First-principles data

crystal  space group  theory  remark  ΔH_f [eV/atom]  expt.
TiTa4NbC6  P3m1, no. 156  rMS-RPBEl  -  -0.7  -
MgLa2TlN  P4/mmm, no. 123  r2SCAN-L  -  -0.8  -
InYTe2  R3m, no. 160  r2SCAN  -  -1.1  -
Mg2Pd  I4/mmm, no. 139  HSE06  -  -0.6  -
KO3  P21  r2SCAN+rVV10  -  -0.6  KO3 (I4/mcm): formation enthalpy -62.2 kcal/mol, or -0.674 eV/atom (298 K)
Ga4AlP4As  Imm2  MACE-MPA-0 (machine-learned potential)  -  -0.5  -
GaIn4N5  Imm2  PBEsol  -  -0.1  -
Ba3Y  P-6m2, no. 187  SevenNet-0 (machine-learned potential)  -  0.1  -
YIr2GeP  I4mm  LAK  doubtful: it includes the strain energy of another functional's geometry  -0.9  -
SrGeN2  I-42d, no. 122  r2SCAN  -  -0.7  -
Al3B2N4Sb  R3m, no. 160  HSE06  -  -0.7  -
Ge2Si3C2  R3m, no. 160  optB86b-vdW  doubtful: it includes the strain energy of another functional's geometry  0.4  -
V2Co  Fmmm, no. 69  PET-OMat-S (machine-learned potential)  doubtful: it relaxed to a cell whose proportions differ from the given one's by over 8%  -0.1  -
Li2CaTiO4  I-42m, no. 121  BEEF-vdW  -  -2.8  -
Ti2WNi  P4/mmm, no. 123  r2SCAN+rVV10  -  -0.2  -
InAl4As4Sb  I-4m2, no. 119  r2SCAN  -  -0.5  -
HfZrBi  I4/mmm, no. 139  PET-OMAD-S (machine-learned potential)  -  -0.2  -
Pt2Pb3Se2Te3  R3m, no. 160  LDA  doubtful: it includes the strain energy of another functional's geometry  -0.2  -
Cd3Sc3As3SeS2  Cm  BEEF-vdW  -  -0.8  -
Sn4HgSeTe4  R3m, no. 160  SevenNet-0 (machine-learned potential)  -  -0.3  -
SrMgSi4  P6/mmm  r2SCAN  -  -0.1  -
Ba2TiTaO6  P4/mmm, no. 123  PBEsol  -  -3.2  -
Zr4P2Se3S  Pm, no. 6  rVV10  -  -1.4  -
Cd2SO  Cm, no. 8  LDA  -  -0.9  -